DFT results

Q: What does PBEsol give for a neutral Fe-site vacancy in Hf4FeZn3 (P4/mmm, tetragonal) (32-atom supercell)?
A: The DOS within ~0.4 eV of EF is 0.579 states/eV per atom, the spin polarization near EF is 6.38 %, the total spin magnetic moment of the cell is 0.622 μ_B and the maximum local spin moment is 0.876 μ_B.

Q: What does HSE06 give for NbCoAl (Pnma, orthorhombic) (remark: doubtful: it includes the strain energy of another functional's geometry)?
A: The formation energy per atom is -0.17 eV per atom.

Task: estimate the vdW-DF-cx result for a neutral Zr antisite on the Pd site (site 1 of 4) in YZr2Pd9 (P4/mmm, tetragonal) (24-atom supercell, referenced to the pure elements) (remark: doubtful: it includes the strain energy of another functional's geometry).
Answer: energy of formation 3.02 eV

Q: What does MEAM (force field) give for the (0 0 1) face of CrCo (Pmma, orthorhombic) (slab thickness = 4.3 Å)?
A: The surface energy σ is 1.85 J/m^2.

Task: estimate the PET-MAD-S 1.6 (machine-learned potential) result for the (0 1 0) face of KAsF6 (C2/m, monoclinic) (slab thickness = 15.4 Å).
Answer: surface energy σ 0.10 J/m^2

Task: estimate the r²SCAN+rVV10 result for a Pd atom occupying an As lattice site in famatinite-type Cu3AsSe4 (1 out of 4) (remark: doubtful: it includes the strain energy of another functional's geometry).
Answer: substitution energy E_sub 0.09 eV

Q: What does PBEsol+SOC give for LiCuRuBr6 (R3, rhombohedral)?
A: The maximum local spin moment is 0.930 μ_B and the largest orbital moment magnitude on any atom is 0.134 μ_B.

Q: What does HSE06 give for a thin (11-20)-oriented layer of Y2PtTe (thickness t ≈ 12 Å (ordered-cell indices), Ir substitution at the outermost Pt sites)?
A: The theoretical band gap is 0.00 eV.

Q: What does r²SCAN give for neutral Cu in an interstitial position in KB2SbO6 (R-3, rhombohedral) (40-atom supercell, referenced to the pure elements)?
A: The energy of formation is 3.61 eV.

Task: estimate the HISS+SOC result for the (1 0 0) face of HfCuGe2 (P4/nmm, tetragonal) (slab thickness = 9.4 Å).
Answer: DOS within ~0.2 eV of EF 0.351 states/eV per atom

Q: What does optPBE-vdW give for a neutral Se antisite on the S site (next to 2 Hf and 1 Ti) in a sheet of Hf2TiS4Se2 (27-atom supercell)?
A: The valence band maximum below the vacuum level is 5.93 eV.

Task: estimate the HISS result for BiAsSe3 (R3m).
Answer: theoretical band gap 0.89 eV

Task: estimate the r²SCAN result for a Zr atom occupying a Ti lattice site (site 1 of 2) in Ti2NbMo3N6 (R3, rhombohedral) (1 out of 8).
Answer: substitution energy E_sub 0.66 eV

Q: What does r²SCAN give for a neutral N-site vacancy (site 6 of 8) in ZnN6 (C2, monoclinic) (42-atom supercell)?
A: The total spin magnetic moment of the cell is 1 μ_B and the maximum local spin moment is 0.197 μ_B.

Q: What does r²SCAN give for TaPd8 (I4/mmm, tetragonal)?
A: The DOS within ~0.2 eV of EF is 0.697 states/eV per atom.

Q: What does BEEF-vdW give for neutral interstitial Hf in BaHfAs2 (P6_3/mmc, hexagonal) (32-atom supercell)?
A: The DOS within ~0.4 eV of EF is 0.301 states/eV per atom.